First-principles data

transition-state theory on rev-vdW-DF2//r2SCAN+rVV10 gives the reaction Ru(tmm)(CO)3 → C7H5O3Ru* + H* (by C-H scission; Ru(tmm)(CO)3 = tricarbonyl(trimethylenemethane)ruthenium) at a full inhibitor layer of butyl(dimethylamino)dimethylsilane (bound by SiMe2(nBu)(NMe2) → SiC8H20N* + ½ H2; 1.9 per nm²) on bare ruthenium(0001) (1.57 nm² cell, gas at 10 Pa) (remark: not checked against measurements; a higher saddle may lie on the way; from a constrained structure, not a true saddle; the inhibitors move aside, over an unknown barrier; the rate leaves out the wait in a deeper state, so may be far too fast; the top may be a constrained point on the way into the layer; with estimated vibrations) a log10 k$_{fwd}$ (k$_{fwd}$ in s⁻¹, adsorbed reactant) at 250 °C of 8.9.

transition-state theory on ωB97M-V//r2SCAN+rVV10 gives the reaction Hf(NEtMe)4 → Hf(NEtMe)3* + NEtMe* (with further changes of bonds; Hf(NEtMe)4 = tetrakis(ethylmethylamido)hafnium) on hydroxylated (-111) surface of monoclinic HfO$_2$ with terminal and bridging OH coverages of 2.3 and 2.3 nm⁻², respectively (1.31 nm² cell, gas at 10 Pa) (remark: r2SCAN+rVV10 missed its lab check on sticking probabilities; crowded by its periodic images; with estimated vibrations) a log10 k$_{fwd}$ (k$_{fwd}$ in s⁻¹, adsorbed reactant) at 250 °C of 5.2.